First-principles data

## cubic Ag3NbS4 (P-43m)
DD-r²SCANH results
calculated band-gap energy: 3.2 eV